clean wz-ZnO(10-10) surface, ordered monolayer of the carboxylic acid C12H24O3 (R-COOH → RCOO* + H*, R = 11-hydroxyundecyl, H* on a surface anion), coverage 2.98 molecules nm⁻², 1 per surface cell
functional: rev-vdW-DF2
no. of gauche bonds in tails: 0 per cell
average number of bonds anchoring the adsorbate to the surface: 2 per molecule
mean bond length between adsorbate O and surface Zn: 2.01 Å